1. bare Mo(110), one impact of a neutral 25 eV Cl atom, incident along the normal, on a line that passes 0.87 Å from Mo at the top and 0.84 Å from Mo 2.1 Å below the top, slab at 0 K, at the moment of the greatest force on the projectile: r2SCAN meta-GGA (remark: not checked against measurements; one trajectory, not a mean) PE vs. resting slab + distant projectile 11.38 eV
2. cubic cadmium sulfide in F-43m, substitutional fluorine on the sulfur site (FS): r2SCAN with HSE06 band edges + a hydrogenic model with r2SCAN's band mass (remark: not converged with the cell's size; this method missed its lab check) (+/0) thermodynamic transition level above the valence band edge 2.08 eV, (+/0) thermodynamic transition level below the conduction band edge 0.03 eV [measured: CdS (P63mc): defect level below the conduction band = 35.1 meV, or 0.0351 eV (for F, donor), defect level below the conduction band = 35.1 meV (for F, donor, S site)]
3. wurtzite GaN co-doped with Be (12.5% of cation sites) and Sn (12.5% of cation sites), cell and ions relaxed to zero stress, single Ga36Be6Sn6N48 SQS cell: HSE06 hybrid DFT (remark: the same calculation in r2SCAN+rVV10 missed its lab check) εxx^∞ (x ⊥ c) 5.28, extraordinary component of the high-frequency dielectric tensor, E ∥ c 5.47
4. α-cristobalite SiO2(101) surface with 4.9 single silanol groups per nm², band of the antisymmetric Mo-Cl stretch of Cl bonded to Mo (the lower in wavenumber of 2 such; one mode per cell) at the reacting site before the step O-MoCl4* + NH3 → O-MoCl3(NH2)* + HCl (earlier: MoCl5 binds at O-H and loses Cl as HCl), simulation cell of 1.6 nm²: rev-vdW-DF2 (remark: not checked against measurements; less sure, as it couples to atoms that were held) IR intensity per cell with the field normal to the surface 5.8 km/mol
5. α-AlF3(01-12) + 1 AlF3, reaction Al(HCOO)3* → Al(HCOO)3(g) at the added Al atom (originally bonded to 5 F), cell area 1.92 nm²: ωB97M-V//r2SCAN+rVV10 (remark: not checked against measurements; a state may be metastable) desorption energy (E_des) of the etch product 4.01 eV
6. F on O's site in a stack of amorphous HfO2 between Ti3AlC(001) electrodes, 1.8 Å from the electrode's outer plane at interface 1, at a site bonded to 1 Al + 2 Hf, 7.2×10¹³ per cm²: LAK (remark: one site in one model; includes a wider rearrangement of the stack; far spins add noise; not checked against measurements) defect formation energy at the electrode Fermi level, referenced to F2 and O2 molecules 0.68 eV
7. the gas-phase dissociative ionization e⁻ + W(NH2)2 → W(NH2) + NH2⁺ + 2 e⁻: PBE0-D3(BJ)//ωB97X-D3(BJ) (remark: not checked against measurements; a ground state's spin is unsure) thermodynamic energy threshold E_thr at 0 K 15.23 eV
8. gaseous AlMe(NiPr2), name: (diisopropylamido)(methyl)aluminium: PBE0-D3(BJ)//ωB97X-D3(BJ) (remark: not checked against measurements) vertical ionization energy 6.86 eV, IE_ad 5.51 eV, electron affinity at the fixed neutral geometry 0.52 eV, EA_adiab 0.87 eV, first VDE of the corresponding monoanion 1.16 eV
9. isolated neutral Fe–Ir atom pair, lowest state found, referenced to the free atoms: scalar-relativistic MP2 (remark: not checked against measurements) interaction energy at a separation of 0.3 Å 10922.6 eV, interaction energy at a separation of 0.35 Å 7224.6 eV, interaction energy at a separation of 0.9 Å 234.0 eV
10. alpha-alumina in R-3c, substitutional zirconium on the aluminum site (ZrAl): r2SCAN with HSE06 band edges (remark: this method missed its lab check) most positive stable charge 1 e, lowest charge state that is stable -1 e
11. wurtzite AlN with 16.7% Sc on the cation sublattice, cell and ions relaxed to zero stress, single Al40Sc8N48 SQS cell: HSE06 hybrid DFT (remark: this method missed its lab check) calculated band gap (counting any defect levels) 5.18 eV
12. unsupported ultrathin film of rutile-phase GeO2 (P42/mnm) consisting of 4 cation planes parallel to (110), uncapped, biaxial strain: +2%: r2SCAN+rVV10 (remark: not checked against measurements; the k-mesh can miss a band edge) energy from the valence band maximum to the vacuum level (average of both surfaces) 8.17 eV, E_vac − E_CBM averaged over both faces 6.36 eV, calculated band gap (counting any surface states) 1.82 eV
13. HfO2/SiO2 on Si(110), mean line of the regular Si atoms inside the amorphous SiO2 on the channel's upper face in a stack: HSE06 ΔSCF (remark: one small model of the interface; the frozen core made Si's shifts 12% too large in test molecules; includes this model's interface dipole) Si 2p XPS peak shift towards higher binding energy from the average position inside the elemental silicon 3.37 eV
14. C-type yttrium oxide, oxygen-site vacancy (VO), total spin moment of 0 μB in the 0 charge state and 1 μB in the -1 charge state: r2SCAN meta-GGA (remark: the host also self-traps holes; such energies were too low in their lab check) Eem for hole capture at q = -1 (vertical, if radiative) 3.81 eV
15. low-density amorphous structure of InGaZnO4 at 5.24 grams per cubic centimetre, 16 O atoms (those within 4 Å of the defect) at an O vacancy holding one H (charge -1; as H on metal; the missing O was bonded to 2 Ga and 1 Zn; nearest metals Zn at 1.5 Å, Ga at 1.7 Å, Ga at 2.1 Å, In at 3.3 Å and In at 3.8 Å): r2SCAN meta-GGA (remark: not checked against measurements; a learned potential made the glass; metals trap two of the electrons, and in HSE06 such forms are almost never as stable as charge +1; without the cell's charged background, about 0.2 eV higher per unit of positive charge) average initial-state O 1s core-level binding energy shift relative to the same atoms in the defect-free structure -0.20 eV
16. isolated neutral Cl–Xe atom pair, lowest state found, referenced to the free atoms: scalar-relativistic ωB97M-V (remark: not checked against measurements) interaction energy at a separation of 1.2 Å 85.01 eV, interaction energy at a separation of 1.3 Å 58.00 eV, interaction energy at a separation of 1.4 Å 39.57 eV, interaction energy at a separation of 1.5 Å 27.17 eV, interaction energy at a separation of 1.6 Å 18.84 eV, interaction energy at a separation of 1.8 Å 9.069 eV
17. *Al(Me-amd)I → *AlI + *Me-amd on Al3Sc(111) (Al/Sc termination), Me-amd: N,N'-dimethylacetamidinate: harmonic transition-state theory on optB88-vdW//rev-vdW-DF2 (remark: the same calculation in rev-vdW-DF2 missed its lab check on barriers; DFT didn't follow the whole path) decadic logarithm of the forward rate coefficient in s⁻¹ at 200 °C 5.6, decadic logarithm of the forward rate coefficient in s⁻¹ at 300 °C 6.5, decadic logarithm of the forward rate coefficient in s⁻¹ at 400 °C 7.1, common logarithm of the rate constant of the back reaction in s⁻¹ per site, at 300 °C and unit coverages 10.3
18. Si(111) with singly terminated top-layer atoms (7.8 per nm² carrying F instead of Cl, any others keeping Cl), recoil ejection of SiF from the surface, individual trajectory after a 7.584 eV surface-normal kick toward the vacuum on SiF as a whole, linked to the slab by 3 Si–Si bonds, its Si located 1.61 Å below the uppermost atom, 1.15 nm² cell at 0 K: r2SCAN molecular dynamics change in SiF height from 0 to 9.47 fs 0.52 Å, change in SiF height from 0 to 20.12 fs 1.03 Å, change in SiF height from 0 to 33.9 fs 1.54 Å, change in SiF height from 0 to 50.61 fs 2.03 Å, change in SiF height from 0 to 69.39 fs 2.52 Å, change in SiF height from 0 to 92.28 fs 3.03 Å
19. a-HfO2 with an OH site density of 6.7 sites/nm², reaction O-[C4H12NSi]* + HfCp2Cl2 → O-Hf(C5H5)2Cl* + [C4H12NSi]Cl (HfCp2Cl2 = dichlorobis(cyclopentadienyl)hafnium) at a full inhibitor layer of bis(dimethylamino)dimethylsilane (bound by SiMe2(NMe2)2 + H* → SiC4H12N* + C2H7N; 1.7 per nm²), less one molecule per cell,, supercell area of 1.19 nm²: HSE06-D3(BJ)//r2SCAN+rVV10 (remark: not checked against measurements; an unconfirmed saddle; one patch of a glass that a learned potential made) apparent activation energy relative to the separated reactants 1.20 eV, activation energy Ea referenced to the adsorbed state 2.81 eV
20. polar orthorhombic HfO2 (space group 29) with cation-site Al at 6.25% and compensating O vacancies on 1.56% of the O sublattice, (001) film, 0% biaxial strain, Hf30Al2O63 SQS cell, homogeneous polarization switching via the tetragonal phase: HSE06 on r2SCAN+rVV10 geometries (remark: the tetragonal structure is distorted) calculated band gap (at the transition state) 5.46 eV
21. one V atom on free-standing graphene with a hexavacancy (one ring removed), at its final position after adsorption: r2SCAN+rVV10 Bader partial charge of vanadium 1.44 e, minimum V–C distance 2.15 Å
22. electron-impact ion-pair formation from gas-phase SiO(OH) giving Si(OH)⁺ and O⁻: PBE0-D3(BJ)//ωB97X-D3(BJ) (remark: not checked against measurements) thermodynamic energy threshold E_thr at 0 K 10.99 eV
23. reaction Ti(CH3)2Cp2* → Ti(CH2)(CH3)Cp2* + H* on Al-terminated Al3Ti(110): r2SCAN+rVV10//rev-vdW-DF2 (remark: this method puts whole depositions too far uphill) reaction energy at infinite separation of the adsorbed species -0.24 eV
24. reaction cyclo[CCHCHCHCH]* → CHCHCHCHC* on Si-terminated ZrSi2(021) (axes c < a < b): harmonic transition-state theory on optB88-vdW//rev-vdW-DF2 (remark: the same calculation in rev-vdW-DF2 missed its lab check on barriers) decadic logarithm of the forward rate coefficient in s⁻¹ at 200 °C 4.3, decadic logarithm of the forward rate coefficient in s⁻¹ at 300 °C 6.0, decadic logarithm of the forward rate coefficient in s⁻¹ at 400 °C 7.1, common logarithm of the rate constant of the back reaction in s⁻¹ at 300 °C 7.3